Simulation summary

Formula, Space group, Case, Method, Remark, Result
α-cristobalite SiO2(101) with 4.9 single silanols per nm², -, "C atom (in C13H17HfO4; bonded to H, O and 2 C) of the adsorbed product of the step O-Hf(MeCp)2(OMe)* + O3 → O-Hf(MeCp)(OMe)(MeCpO3)* (earlier: Hf(MeCp)2Me(OMe) binds at O-H and loses Me as CH4), coverage 0.61 per nm²", r2SCAN ΔSCF on r2SCAN+rVV10 geometries, not checked against measurements; the product may have lower forms, "core-level C 1s binding-energy shift (relative to C bonded to H, 2 C and Hf in gaseous Hf(MeCp)2Me(OMe), 1.42, 1.42 and 2.50 Å from its heavy neighbours) 2.03 eV; initial-state part of the C 1s shift (relative to C bonded to H, 2 C and Hf in gaseous Hf(MeCp)2Me(OMe), 1.42, 1.42 and 2.50 Å from its heavy neighbours) 2.34 eV; final-state (screening) part of the C 1s shift (relative to C bonded to H, 2 C and Hf in gaseous Hf(MeCp)2Me(OMe), 1.42, 1.42 and 2.50 Å from its heavy neighbours) -0.31 eV"
hydrogen-passivated Si(111) surface with one H per outermost Si atom, -, "C atom (in C2H5O2; bonded to 3 H and C) of reacted acetic acid (turned into C2H5O2 (with H from the slab, on Si)), adsorbed at a surface density of 0.87 × 10¹⁴ per cm²", PBEsol ΔSCF on r2SCAN+rVV10 geometries, not checked against measurements; other products may be lower, core-level C 1s binding-energy shift (relative to C bonded to 3 H and C in gaseous AcOH) -1.53 eV
pristine RuAl(110), -, "C atom (in C14H17Ru; bonded to H and 2 C, and to Ru of the surface) of reacted Ru(EtCp)2 (split into C14H17Ru (on Al and Ru) and H (on Ru)), adsorbed at a surface density of 1.00 × 10¹⁴ per cm²", RPBE ΔSCF on r2SCAN+rVV10 geometries, not checked against measurements; other products may be lower, "core-level C 1s binding-energy shift (relative to C bonded to H, 2 C and Ru in gaseous Ru(EtCp)2, 1.43, 1.43 and 2.18 Å from its heavy neighbours, after adding the adsorbate-free surface's work function) -1.37 eV"
"hydroxylated α-Al2O3(0001), with 15.3 bridging OH per nm²", -, "C atom (in C4H10AlO; bonded to 3 H and Al) of the adsorbed product of the step O-H* + AlMe2(OiPr) → O-AlMe(OiPr)* + CH4, coverage 0.73 per nm²", PBEsol ΔSCF on r2SCAN+rVV10 geometries, not checked against measurements; the product may have lower forms, core-level C 1s binding-energy shift (relative to C bonded to 3 H and Al in gaseous AlMe2(OiPr)) -2.10 eV
pristine NiAl(110), -, "C atom (bonded to 3 H and N; C-N 1.44 Å) of intact adsorbed Al(NMe2)3, adsorbed at a surface density of 1.08 × 10¹⁴ per cm²", r2SCAN ΔSCF on r2SCAN+rVV10 geometries, not checked against measurements; the hole is probably overscreened in this small cell, "core-level C 1s binding-energy shift (relative to C bonded to 3 H and N in gaseous Al(NMe2)3, after adding the adsorbate-free surface's work function) -1.18 eV; final-state (screening) part of the C 1s shift (relative to C bonded to 3 H and N in gaseous Al(NMe2)3, after adding the adsorbate-free surface's work function) -1.83 eV"
"hydroxylated monoclinic HfO2(-111) surface (2.3 terminal OH/nm², 2.3 bridging OH/nm²)", -, "C atom (bonded to 3 H and C; one of 2 alike) of intact adsorbed AlMe2(OiPr), adsorbed at a surface density of 0.76 × 10¹⁴ per cm²", HSE06 ΔSCF on r2SCAN+rVV10 geometries, not checked against measurements, core-level C 1s binding-energy shift (relative to C bonded to 3 H and C in gaseous AlMe2(OiPr)) -0.92 eV
4H-SiC, P63mc, "B on C's site next to interstitial H, 4H polytype, charge 0, on the C site with 4 Si at 1.89 Å, atom: C with 4 Si at 1.87 to 1.89 Å, 3.1 Å from the defect", r2SCAN ΔSCF, such values missed their lab check, core-level C 1s binding-energy shift (relative to the same site in the perfect crystal) -0.08 eV; core-level C 1s binding-energy shift (relative to the mean over C's sites in the perfect crystal) -0.05 eV; initial-state part of the C 1s shift (relative to the same site in the perfect crystal) -0.07 eV; final-state (screening) part of the C 1s shift (relative to the same site in the perfect crystal) -0.01 eV
"Mo(110), with half a layer of O in threefold hollows (2×1)", -, "C atom (bonded to H and 2 C) of intact adsorbed acetylacetone (enol), coverage 0.89 per nm²", RPBE ΔSCF on r2SCAN+rVV10 geometries, "not checked against measurements; at best metastable, as a reacted form is lower", "core-level C 1s binding-energy shift (relative to C bonded to H and 2 C in gaseous Hacac, after adding the adsorbate-free surface's work function) -0.89 eV"
"p(2×2)-O/Ir(111) (0.25 ML, fcc hollow)", -, "C atom (in C5H4N; bonded to H, N and C) of reacted pyridine (split into C5H4N (on Ir and O) and H (on Ir)), adsorbed at a surface density of 0.98 × 10¹⁴ per cm²", PBEsol ΔSCF on r2SCAN+rVV10 geometries, not checked against measurements; other products may be lower, "core-level C 1s binding-energy shift (relative to C bonded to H, N and C in gaseous pyridine, after adding the adsorbate-free surface's work function) -0.99 eV"
adsorbate-free Ge(100) with buckled Ge-Ge dimers in a p(2×2) arrangement, -, "C atom (in CH3; bonded to 3 H, and to Ge of the surface) of reacted AlMe2Cl (split into CH3AlCl (on Ge) and CH3 (on Ge)), adsorbed at a surface density of 0.78 × 10¹⁴ per cm²", HSE06 ΔSCF on r2SCAN+rVV10 geometries, not checked against measurements; other products may be lower, core-level C 1s binding-energy shift (relative to C bonded to 3 H and Al in gaseous AlMe2Cl) -1.53 eV
hydroxyl-covered monoclinic ZrO2(-111) with a bridging OH density of 4.5 × 10¹⁴ cm⁻², -, "C atom (bonded to H, O and 2 C) of intact adsorbed iPrOH, adsorbed at a surface density of 0.75 × 10¹⁴ per cm²", HSE06 ΔSCF on r2SCAN+rVV10 geometries, not checked against measurements; a bond of the surface opens, "core-level C 1s binding-energy shift (relative to C bonded to H, O and 2 C in gaseous iPrOH) -0.87 eV"
pristine ruthenium (0001) substrate, -, "C atom (in C6H18HfN3; bonded to 3 H and N; C-N 1.45 Å; one of 5 alike) of the adsorbed product of the step Hf(NMe2)4 → Hf(NMe2)3* + NMe2*, adsorbed at a surface density of 0.99 × 10¹⁴ per cm²", PBEsol ΔSCF on r2SCAN+rVV10 geometries, "not checked against measurements; the product may have lower forms; the hole is probably overscreened in this small cell; a charge-transfer final state, so the main line may lie higher", "core-level C 1s binding-energy shift (relative to C bonded to 3 H and N in gaseous Hf(NMe2)4, after adding the adsorbate-free surface's work function) 0.49 eV"